Crystal & Space group & Method & Remark & Magnetic moment [μ_B/atom] \\
\hline
MoTaSe$_{4}$ & Pmmn & r²SCAN+rVV10 & - & 0.00 \\
CrNb$_{4}$C$_{4}$ & I4/m & GGA-PBEsol & - & 0.00 \\
PdCaN & P4$_{2}$/mmc & r²SCAN & - & 0.00 \\
InZr$_{2}$B$_{2}$ & P$\bar{6}$m2 & r²SCAN & - & 0.00 \\
In$_{2}$B & P$\bar{1}$ & GGA-PBEsol & - & 0.00 \\
SnCu$_{4}$Ca & F$\bar{4}$3m & r²SCAN & - & 0.00 \\
NbSr$_{2}$O$_{4}$ & I4/mmm & r²SCAN & - & 0.00 \\
CuTa$_{3}$ & Pm$\bar{3}$n & r²SCAN & - & 0.14 \\
TaSr$_{3}$O$_{5}$ & P3 & r²SCAN & the magnetic order is undecided & 0.04 \\
PNO5 & I-4 & r²SCAN+rVV10 & - & 0.00 \\
TiGaAsO$_{6}$ & P321 & r²SCAN+rVV10 & - & 0.00 \\
InOF & P2$_{1}$/m & r²SCAN+rVV10 & - & 0.00 \\
LiCo2Rh & P3m1 & r²SCAN & the magnetic order is undecided & 1.03 \\
PtScGe$_{2}$As$_{5}$ & P4/nmm & r²SCAN+rVV10 & - & 0.00 \\
Sr$_{2}$B & P2/m & r²SCAN & the magnetic order is undecided & 0.05 \\
BiCu$_{5}$Y$_{2}$ & Imm2 & r²SCAN & - & 0.00 \\
Fe$_{6}$ReB$_{3}$ & P6$_{3}$mc & r²SCAN & - & 1.43 \\
InCuBi$_{2}$O$_{6}$ & P2/m & r²SCAN+rVV10 & - & 0.00 \\
Hg4Te3S & P-43m & r²SCAN+rVV10 & - & 0.00 \\
Nb$_{3}$SbS$_{6}$ & P6$_{3}$22 & r²SCAN+rVV10 & - & 0.00 \\
Ru3AlSb4 & Pm & r²SCAN+rVV10 & - & 0.00 \\
Ta$_{2}$O$_{7}$C & P2$_{1}$/c & r²SCAN+rVV10 & - & 0.00 \\
Sn$_{3}$Se$_{5}$ & C2/m & r²SCAN+rVV10 & - & 0.00 \\
Sb4Se5S & P21/m & r²SCAN+rVV10 & - & 0.00 \\
Zr4RhSi4 & C2/m & r²SCAN & - & 0.00 \\
InCoPd$_{2}$ & I4/mmm & GGA-PBEsol & - & 0.00 \\
Fe$_{3}$Si$_{4}$O$_{12}$ & P$\bar{1}$ & r²SCAN+U+rVV10 & - & 0.00 \\
Mg3W7N12 & P-31m & r²SCAN & - & 0.00 \\
Y$_{6}$O$_{10}$ & P2$_{1}$/m & r²SCAN & - & 0.00 \\
GaRhF6 & R-3 & r²SCAN & - & 0.00 \\
Zn$_{2}$ScGe$_{3}$ & P3m1 & r²SCAN & - & 0.00 \\
Cu$_{2}$Ba$_{3}$O$_{5}$ & Cmcm & r²SCAN & - & 0.00 \\